Simulation summary

formula	symmetry	functional	V/N [Å^3/atom]
GaSbTe3	#9	SevenNet-l3i5 (machine-learned potential)	36.0